## amorphous In-Ga-Zn-O (In:Ga:Zn = 5:1:6), H atom (neighbours In at 1.81 Å (which has 4 O), In at 2.08 Å (5 O), In at 2.21 Å (3 O); nearest O at 2.47 and 2.63 Å) at an O vacancy with one H 2.5 Å away (charge -1; as H on metal; the missing O was bonded to 3 In; the metals nearest to the vacant site are In at 1.9 Å, In at 2.2 Å, In at 2.4 Å, In at 2.5 Å and Ga at 3.6 Å)
HSE06 on r2SCAN geometries results
remark: such values missed their lab check, which had only other elements; a learned potential made the glass; it may ionize in a larger cell; metals trap two of the electrons, and in HSE06 such forms are almost never as stable as charge +1; includes a lasting rearrangement of the glass
C_Q(²H): 0.054 MHz
quadrupolar asymmetry parameter η_Q: 0.49

## amorphous InGaZnO4, H atom (neighbours Zn at 1.62 Å (which has 3 O), In at 1.91 Å (4 O); nearest O at 2.45 and 2.58 Å) at an O vacancy with one H 4.0 Å away (charge -1; as H on metal; the missing O was bonded to 1 In, 1 Ga and 1 Zn; the metals nearest to the vacant site are Ga at 1.4 Å, In at 1.7 Å, Zn at 2.2 Å, Zn at 3.3 Å and In at 3.5 Å)
r2SCAN results
remark: such values missed their lab check, which had only other elements; a learned potential made the glass; metals trap two of the electrons, and in HSE06 such forms are almost never as stable as charge +1
C_Q(²H): 0.093 MHz
quadrupolar asymmetry parameter η_Q: 0.02

## amorphous In-Ga-Zn-O (In:Ga:Zn = 1:1:4), H atom (neighbours Zn at 1.59 Å (which has 3 O), Zn at 1.90 Å (3 O); nearest O at 2.57 and 2.81 Å) at an O vacancy holding one H (charge -1; as H on metal; the missing O was bonded to 1 Ga and 2 Zn; nearest metals Zn at 1.4 Å, Ga at 1.8 Å, Zn at 2.0 Å, Zn at 3.4 Å and In at 3.6 Å)
r2SCAN results
remark: such values missed their lab check, which had only other elements; a learned potential made the glass; it may ionize in a larger cell; metals trap two of the electrons, and in HSE06 such forms are almost never as stable as charge +1
C_Q(²H): 0.060 MHz
quadrupolar asymmetry parameter η_Q: 0.28

## amorphous Ga-Zn oxide (Ga:Zn = 1:1), H atom (of a hydroxyl; nearest O at 0.971 and 2.16 Å; its O has Ga at 1.85 Å (which has 4 O), Zn at 1.97 Å (4 O)) at interstitial H (charge +1; as a hydroxyl; nearest metals Ga at 2.4 Å, Zn at 2.6 Å, Ga at 2.7 Å, Zn at 2.9 Å and Ga at 3.1 Å)
r2SCAN results
remark: such values missed their lab check, which had only other elements; a learned potential made the glass
C_Q(²H): 0.277 MHz
quadrupolar asymmetry parameter η_Q: 0.06

## amorphous ternary oxide containing gallium and zinc in a mole ratio of 5 to 1, H atom (neighbours Ga at 1.58 Å (which has 3 O); nearest O at 2.60 and 2.60 Å) at an O vacancy with one H 2.4 Å away (charge -1; as H on metal; the missing O was bonded to 2 Ga and 1 Zn; the metals nearest to the vacant site are Ga at 1.5 Å, Zn at 1.7 Å, Ga at 2.1 Å, Ga at 2.6 Å and Ga at 2.9 Å)
HSE06 on r2SCAN geometries results
remark: such values missed their lab check, which had only other elements; a learned potential made the glass; metals trap two of the electrons
C_Q(²H): 0.070 MHz
quadrupolar asymmetry parameter η_Q: 0.08

## amorphous ternary oxide containing indium and zinc in a mole ratio of 5 to 1, H atom (of a hydroxyl; nearest O at 0.971 and 2.27 Å; its O has In at 2.24 Å (which has 6 O), In at 2.42 Å (5 O), In at 2.51 Å (5 O)) at an O vacancy holding two H (charge +2; as one H on metal and a hydroxyl; the missing O was bonded to 3 In; nearest metals In at 2.0 Å, In at 2.3 Å, In at 2.7 Å, Zn at 2.8 Å and In at 3.5 Å)
r2SCAN results
remark: such values missed their lab check, which had only other elements; a learned potential made the glass
C_Q(²H): 0.284 MHz
quadrupolar asymmetry parameter η_Q: 0.08

## amorphous ternary oxide containing indium and gallium in a mole ratio of 1 to 5, H atom (neighbours Ga at 1.54 Å (which has 3 O), In at 2.43 Å (3 O); nearest O at 2.62 and 2.68 Å) at an O vacancy holding one H (charge -1; as H on metal; the missing O was bonded to 1 In and 2 Ga; nearest metals In at 1.8 Å, Ga at 2.0 Å, Ga at 2.2 Å, Ga at 3.3 Å and Ga at 3.5 Å)
HSE06 on r2SCAN geometries results
remark: such values missed their lab check, which had only other elements; a learned potential made the glass; metals trap two of the electrons, and in HSE06 such forms are almost never as stable as charge +1
C_Q(²H): 0.081 MHz
quadrupolar asymmetry parameter η_Q: 0.11

## amorphous ternary oxide containing indium and gallium in a mole ratio of 1 to 1, H atom (neighbours Ga at 1.67 Å (which has 4 O), In at 2.03 Å (4 O); nearest O at 2.35 and 2.36 Å) at an O vacancy with one H 2.1 Å away (charge -1; as H on metal; the missing O was bonded to 1 In and 2 Ga; the metals nearest to the vacant site are Ga at 1.4 Å, In at 1.7 Å, Ga at 2.5 Å, Ga at 3.4 Å and Ga at 3.4 Å)
LAK on r2SCAN geometries results
remark: such values missed their lab check, which had only other elements; a learned potential made the glass; the structure isn't a minimum in HSE06; metals trap two of the electrons, and in HSE06 such forms are almost never as stable as charge +1
C_Q(²H): 0.046 MHz
quadrupolar asymmetry parameter η_Q: 0.74

## amorphous In-Ga-Zn oxide (In:Ga:Zn = 3:1:1), H atom (neighbours Zn at 1.63 Å (which has 3 O), In at 1.77 Å (4 O); nearest O at 2.36 and 2.53 Å) at an O vacancy holding one H (charge -1; as H on metal; the missing O was bonded to 2 In and 2 Zn; nearest metals Zn at 1.7 Å, In at 1.9 Å, Zn at 2.2 Å, In at 2.4 Å and Zn at 3.3 Å)
LAK on r2SCAN geometries results
remark: such values missed their lab check, which had only other elements; a learned potential made the glass; it may ionize in a larger cell; metals trap two of the electrons, and in HSE06 such forms are almost never as stable as charge +1
C_Q(²H): 0.097 MHz
quadrupolar asymmetry parameter η_Q: 0.19

## amorphous ternary oxide containing gallium and zinc in a mole ratio of 2 to 1, H atom (neighbours Ga at 1.65 Å (which has 3 O), Ga at 1.90 Å (4 O); nearest O at 2.45 and 2.47 Å) at an O vacancy holding one H (charge -1; as H on metal; the missing O was bonded to 2 Ga and 2 Zn; nearest metals Ga at 1.6 Å, Ga at 2.1 Å, Zn at 2.4 Å, Zn at 3.3 Å and Zn at 3.4 Å)
LAK on r2SCAN geometries results
remark: such values missed their lab check, which had only other elements; a learned potential made the glass; metals trap two of the electrons; includes a lasting rearrangement of the glass
C_Q(²H): 0.064 MHz
quadrupolar asymmetry parameter η_Q: 0.27

## amorphous In-Ga-Zn-O (In:Ga:Zn = 1:4:1), H atom (neighbours Ga at 1.60 Å (which has 3 O), In at 2.12 Å (5 O); nearest O at 2.51 and 2.75 Å) at an O vacancy holding one H (charge -1; as H on metal; the missing O was bonded to 1 In, 1 Ga and 1 Zn; nearest metals Ga at 1.7 Å, In at 2.0 Å, Zn at 2.2 Å, Ga at 3.2 Å and Ga at 3.7 Å)
HSE06 on r2SCAN geometries results
remark: such values missed their lab check, which had only other elements; a learned potential made the glass; metals trap two of the electrons, and in HSE06 such forms are almost never as stable as charge +1
C_Q(²H): 0.078 MHz
quadrupolar asymmetry parameter η_Q: 0.12

## a-Ga₂O₃, H atom (of a hydroxyl; nearest O at 0.979 and 1.91 Å; its O has Ga at 2.05 Å (which has 6 O), Ga at 2.12 Å (5 O), Ga at 2.19 Å (5 O)) at interstitial H (charge +1; as a hydroxyl; nearest metals Ga at 2.5 Å, Ga at 2.5 Å, Ga at 2.6 Å, Ga at 2.8 Å and Ga at 2.8 Å)
HSE06 on r2SCAN geometries results
remark: such values missed their lab check, which had only other elements; a learned potential made the glass
C_Q(²H): 0.254 MHz
quadrupolar asymmetry parameter η_Q: 0.03

## amorphous ternary oxide containing indium and zinc in a mole ratio of 2 to 1, H atom (of a hydroxyl; nearest O at 0.983 and 1.78 Å; its O has In at 2.27 Å (which has 6 O), In at 2.31 Å (4 O), In at 2.32 Å (6 O)) at interstitial H (charge -1; as a hydroxyl; nearest metals Zn at 2.4 Å, In at 2.6 Å, In at 2.7 Å, Zn at 2.8 Å and In at 2.9 Å)
LAK on r2SCAN geometries results
remark: such values missed their lab check, which had only other elements; a learned potential made the glass; it may ionize in a larger cell; metals trap two of the electrons, and in HSE06 such forms are almost never as stable as charge +1; includes a lasting rearrangement of the glass
C_Q(²H): 0.236 MHz
quadrupolar asymmetry parameter η_Q: 0.06

## amorphous In-Ga-Zn-O (In:Ga:Zn = 2:1:3), H atom (of a hydroxyl; nearest O at 0.995 and 1.77 Å; its O has Zn at 2.00 Å (which has 4 O), Zn at 2.04 Å (4 O), In at 2.46 Å (6 O)) at interstitial H (charge +1; as a hydroxyl; nearest metals Zn at 2.5 Å, Zn at 2.5 Å, Zn at 2.6 Å, In at 2.7 Å and In at 3.2 Å)
HSE06 on r2SCAN geometries results
remark: such values missed their lab check, which had only other elements; a learned potential made the glass; includes a lasting rearrangement of the glass
C_Q(²H): 0.208 MHz
quadrupolar asymmetry parameter η_Q: 0.01

## amorphous ternary oxide containing indium and gallium in a mole ratio of 2 to 1, H atom (neighbours Ga at 1.55 Å (which has 3 O); nearest O at 2.70 and 2.78 Å) at an O vacancy holding one H (charge +1; as H on metal; the missing O was bonded to 2 In and 2 Ga; nearest metals Ga at 1.8 Å, Ga at 2.6 Å, In at 2.7 Å, Ga at 3.5 Å and Ga at 3.5 Å)
LAK on r2SCAN geometries results
remark: such values missed their lab check, which had only other elements; a learned potential made the glass; includes a lasting rearrangement of the glass
C_Q(²H): 0.083 MHz
quadrupolar asymmetry parameter η_Q: 0.06

## amorphous ternary oxide containing indium and gallium in a mole ratio of 3 to 1, H atom (neighbours Ga at 1.57 Å (which has 3 O), In at 2.37 Å (6 O); nearest O at 2.61 and 2.71 Å) at interstitial H (charge -1; as H on metal; nearest metals Ga at 1.6 Å, In at 2.4 Å, In at 3.1 Å, In at 3.3 Å and Ga at 3.6 Å)
LAK on r2SCAN geometries results
remark: such values missed their lab check, which had only other elements; a learned potential made the glass; usually not the lowest form at this charge; includes a lasting rearrangement of the glass
C_Q(²H): 0.075 MHz
quadrupolar asymmetry parameter η_Q: 0.12

## amorphous ternary oxide containing gallium and zinc in a mole ratio of 1 to 2, H atom (neighbours Zn at 1.65 Å (which has 3 O), Zn at 1.66 Å (3 O); nearest O at 2.86 and 2.92 Å) at an O vacancy holding one H (charge +1; as H on metal; the missing O was bonded to 1 Ga and 3 Zn; nearest metals Zn at 1.8 Å, Zn at 1.9 Å, Zn at 2.8 Å, Ga at 3.0 Å and Zn at 3.2 Å)
LAK on r2SCAN geometries results
remark: such values missed their lab check, which had only other elements; a learned potential made the glass; includes a lasting rearrangement of the glass; the sign means little, as η is near 1
C_Q(²H): -0.048 MHz
quadrupolar asymmetry parameter η_Q: 0.91

## amorphous In-Ga-Zn-O (In:Ga:Zn = 1:2:1), H atom (neighbours Ga at 1.54 Å (which has 3 O), Zn at 2.20 Å (4 O); nearest O at 2.65 and 2.67 Å) at an O vacancy holding two H (charge 0; as two H on metals; the missing O was bonded to 2 Ga and 1 Zn; nearest metals Ga at 1.7 Å, Zn at 2.6 Å, Ga at 2.6 Å, Ga at 3.1 Å and Ga at 3.1 Å)
r2SCAN results
remark: such values missed their lab check, which had only other elements; a learned potential made the glass; includes a lasting rearrangement of the glass
C_Q(²H): 0.086 MHz
quadrupolar asymmetry parameter η_Q: 0.06

## amorphous In-Ga-Zn oxide (In:Ga:Zn = 5:1:3), H atom (neighbours Zn at 1.67 Å (which has 4 O), In at 2.11 Å (5 O); nearest O at 2.63 and 2.79 Å) at an O vacancy holding one H (charge -1; as H on metal; the missing O was bonded to 2 In, 1 Ga and 1 Zn; nearest metals Ga at 1.8 Å, In at 2.1 Å, In at 2.2 Å, Zn at 2.2 Å and In at 3.5 Å)
HSE06 on r2SCAN geometries results
remark: such values missed their lab check, which had only other elements; a learned potential made the glass; it may ionize in a larger cell; metals trap two of the electrons, and in HSE06 such forms are almost never as stable as charge +1
C_Q(²H): 0.064 MHz
quadrupolar asymmetry parameter η_Q: 0.07

## amorphous In-Ga-Zn-O (In:Ga:Zn = 4:1:1), H atom (of a hydroxyl; nearest O at 0.976 and 1.97 Å; its O has In at 2.09 Å (which has 6 O), In at 2.19 Å (5 O)) at interstitial H (charge +1; as a hydroxyl; nearest metals Zn at 2.5 Å, In at 2.6 Å, In at 2.6 Å, In at 3.3 Å and Zn at 3.4 Å)
LAK on r2SCAN geometries results
remark: such values missed their lab check, which had only other elements; a learned potential made the glass
C_Q(²H): 0.260 MHz
quadrupolar asymmetry parameter η_Q: 0.07

## amorphous In-Ga-Zn-O (In:Ga:Zn = 1:3:6), H atom (of a hydroxyl; nearest O at 0.997 and 1.61 Å; its O has Zn at 1.98 Å (which has 4 O), Zn at 2.05 Å (4 O), Zn at 2.08 Å (4 O)) at interstitial H (charge +1; as a hydroxyl; nearest metals Zn at 2.4 Å, Zn at 2.4 Å, Zn at 2.5 Å, Ga at 2.6 Å and Zn at 2.6 Å)
r2SCAN results
remark: such values missed their lab check, which had only other elements; a learned potential made the glass
C_Q(²H): 0.193 MHz
quadrupolar asymmetry parameter η_Q: 0.02

## amorphous In-Ga-Zn-O (In:Ga:Zn = 2:1:1), H atom (of a hydroxyl; nearest O at 0.983 and 2.06 Å; its O has Zn at 2.00 Å (which has 4 O), In at 2.26 Å (5 O), In at 2.40 Å (5 O)) at interstitial H (charge +1; as a hydroxyl; nearest metals Zn at 2.6 Å, In at 2.7 Å, In at 3.0 Å, In at 3.0 Å and In at 3.0 Å)
HSE06 on r2SCAN geometries results
remark: such values missed their lab check, which had only other elements; a learned potential made the glass; includes a lasting rearrangement of the glass
C_Q(²H): 0.245 MHz
quadrupolar asymmetry parameter η_Q: 0.05

## amorphous Ga-Zn oxide (Ga:Zn = 1:5), H atom (neighbours Zn at 1.70 Å (which has 2 O), Zn at 2.04 Å (3 O), Zn at 2.05 Å (5 O); nearest O at 2.50 and 2.55 Å) at an O vacancy with one H 2.4 Å away (charge -1; as H on metal; the missing O was bonded to 4 Zn; the metals nearest to the vacant site are Zn at 1.6 Å, Zn at 1.6 Å, Zn at 1.8 Å, Zn at 2.3 Å and Zn at 3.2 Å)
r2SCAN results
remark: such values missed their lab check, which had only other elements; a learned potential made the glass; the structure isn't a minimum in HSE06; it may ionize in a larger cell; metals trap two of the electrons, and in HSE06 such forms are almost never as stable as charge +1
C_Q(²H): 0.043 MHz
quadrupolar asymmetry parameter η_Q: 0.19

## amorphous In-Ga-Zn oxide (In:Ga:Zn = 1:1:2), H atom (neighbours Zn at 1.61 Å (which has 3 O), Ga at 1.76 Å (4 O); nearest O at 2.36 and 2.46 Å) at interstitial H (charge -1; as H on metal; nearest metals Zn at 1.6 Å, Ga at 1.8 Å, Zn at 2.9 Å, Ga at 3.0 Å and Ga at 3.3 Å)
r2SCAN results
remark: such values missed their lab check, which had only other elements; a learned potential made the glass; usually not the lowest form at this charge; includes a lasting rearrangement of the glass
C_Q(²H): 0.087 MHz
quadrupolar asymmetry parameter η_Q: 0.13

## amorphous ternary oxide containing indium and gallium in a mole ratio of 1 to 2, H atom (neighbours Ga at 1.56 Å (which has 4 O); nearest O at 2.56 and 2.59 Å) at an O vacancy holding one H (charge -1; as H on metal; the missing O was bonded to 1 In and 2 Ga; nearest metals Ga at 1.6 Å, In at 1.7 Å, Ga at 2.1 Å, Ga at 3.2 Å and Ga at 3.8 Å)
HSE06 on r2SCAN geometries results
remark: such values missed their lab check, which had only other elements; a learned potential made the glass; metals trap two of the electrons, and in HSE06 such forms are almost never as stable as charge +1
C_Q(²H): 0.077 MHz
quadrupolar asymmetry parameter η_Q: 0.05

## amorphous In-Ga-Zn-O (In:Ga:Zn = 2:3:1), H atom (of a hydroxyl; nearest O at 0.977 and 2.03 Å; its O has In at 2.11 Å (which has 5 O), In at 2.46 Å (6 O), In at 2.51 Å (5 O)) at interstitial H (charge -1; as a hydroxyl; nearest metals In at 2.6 Å, Ga at 2.8 Å, In at 2.9 Å, Ga at 3.0 Å and In at 3.1 Å)
r2SCAN results
remark: such values missed their lab check, which had only other elements; a learned potential made the glass; metals trap two of the electrons, and in HSE06 such forms are almost never as stable as charge +1; includes a lasting rearrangement of the glass
C_Q(²H): 0.261 MHz
quadrupolar asymmetry parameter η_Q: 0.06

## amorphous In-Ga-Zn oxide (In:Ga:Zn = 3:2:1), H atom (neighbours In at 1.79 Å (which has 5 O), Ga at 1.91 Å (4 O); nearest O at 2.29 and 2.39 Å) at interstitial H (charge -1; as H on metal; nearest metals In at 1.8 Å, Ga at 1.9 Å, Ga at 2.3 Å, In at 2.6 Å and Ga at 3.7 Å)
r2SCAN results
remark: such values missed their lab check, which had only other elements; a learned potential made the glass; usually not the lowest form at this charge; includes a lasting rearrangement of the glass
C_Q(²H): 0.045 MHz
quadrupolar asymmetry parameter η_Q: 0.48

## amorphous ternary oxide containing indium and zinc in a mole ratio of 1 to 5, H atom (of a hydroxyl; nearest O at 0.996 and 1.71 Å; its O has Zn at 1.98 Å (which has 3 O), Zn at 2.01 Å (5 O), Zn at 2.08 Å (4 O)) at interstitial H (charge -1; as a hydroxyl; nearest metals Zn at 2.4 Å, Zn at 2.4 Å, Zn at 2.4 Å, Zn at 2.6 Å and Zn at 2.7 Å)
LAK on r2SCAN geometries results
remark: such values missed their lab check, which had only other elements; a learned potential made the glass; metals trap two of the electrons, and in HSE06 such forms are almost never as stable as charge +1; includes a lasting rearrangement of the glass
C_Q(²H): 0.195 MHz
quadrupolar asymmetry parameter η_Q: 0.02

## amorphous In-Zn oxide (In:Zn = 1:3), H atom (of a hydroxyl; nearest O at 0.997 and 1.66 Å; its O has Zn at 2.01 Å (which has 4 O), In at 2.10 Å (5 O), In at 2.54 Å (6 O)) at interstitial H (charge +1; as a hydroxyl; nearest metals Zn at 2.3 Å, Zn at 2.5 Å, In at 2.8 Å, In at 2.8 Å and In at 3.0 Å)
HSE06 on r2SCAN geometries results
remark: such values missed their lab check, which had only other elements; a learned potential made the glass; includes a lasting rearrangement of the glass
C_Q(²H): 0.206 MHz
quadrupolar asymmetry parameter η_Q: 0.05

## a-In₂O₃, H atom (of a hydroxyl; nearest O at 1.028 and 1.49 Å; its O has In at 2.16 Å (which has 6 O), In at 2.28 Å (5 O), In at 2.40 Å (6 O)) at interstitial H (charge -1; as a hydroxyl; nearest metals In at 2.3 Å, In at 2.7 Å, In at 2.7 Å, In at 2.8 Å and In at 3.1 Å)
LAK on r2SCAN geometries results
remark: such values missed their lab check, which had only other elements; a learned potential made the glass; it may ionize in a larger cell; metals trap two of the electrons, and in HSE06 such forms are almost never as stable as charge +1; includes a lasting rearrangement of the glass
C_Q(²H): 0.135 MHz
quadrupolar asymmetry parameter η_Q: 0.14

## amorphous In-Ga-Zn-O (In:Ga:Zn = 1:3:2), H atom (neighbours Ga at 1.58 Å (which has 4 O), Zn at 2.08 Å (4 O); nearest O at 2.70 and 2.70 Å) at an O vacancy with one H 3.6 Å away (charge -1; as H on metal; the missing O was bonded to 1 Ga and 3 Zn; the metals nearest to the vacant site are Zn at 1.2 Å, Ga at 1.6 Å, Zn at 2.4 Å, Ga at 3.0 Å and Ga at 3.5 Å)
LAK on r2SCAN geometries results
remark: such values missed their lab check, which had only other elements; a learned potential made the glass; metals trap two of the electrons, and in HSE06 such forms are almost never as stable as charge +1
C_Q(²H): 0.081 MHz
quadrupolar asymmetry parameter η_Q: 0.09